Simulation summary

Crystal  Symmetry  Functional  Result
PrB$_{2}$C$_{2}$  P4/mbm  r2SCAN meta-GGA  Pr 5d electron count per atom (filled states) 1.8; occupied Pr 5d band center relative to the Fermi level -4.00 eV; B 2p electron count per atom (filled states) 2.2; C 2p electron count per atom (filled states) 3.3; occupied C 2p band center relative to the Fermi level -5.13 eV
V2CrCo3  Cmmm  r2SCAN meta-GGA  minimum V–Co interatomic distance 2.45 angstrom; minimum Cr–Co interatomic distance 2.50 angstrom
SrPd$_{2}$In$_{2}$ intermetallic  Pnma  r2SCAN meta-GGA  electric field gradient V$_{zz}$ at Sr 2.35 ×10²¹ V/m²; asymmetry parameter η of the Sr EFG tensor 0.40; magnitude of the Sr quadrupole coupling constant 17.3 MHz; highest NQR transition frequency for Sr 2.85 MHz
Sr6PtAu2  P21/c  r2SCAN meta-GGA  g(E$_{F}$) 0.59 per eV per atom
Li$_{3}$Ce$_{3}$HfS$_{8}$ (lithium cerium hafnium sulfide)  R$\bar{3}$m  r2SCAN meta-GGA  magnitude of the Hf quadrupole coupling constant 3.96 MHz; highest NQR transition frequency for Hf 0.848 MHz
Fe$_{3}$Co$_{4}$ intermetallic  R3m  r2SCAN meta-GGA  logarithmic volume derivative of the magnetic moment 0.46; inverse volume compressibility 193 GPa
LaNi2Au  Pmma  r2SCAN meta-GGA  perceptual lightness L* 78; colour parameter a* -1; b* value 2; CIELAB chroma C* 2
LiV$_{3}$O$_{8}$ (lithium trivanadate)  P2$_{1}$/m  r2SCAN meta-GGA  minimum V–O interatomic distance 1.60 angstrom; minimum Li–O interatomic distance 2.05 angstrom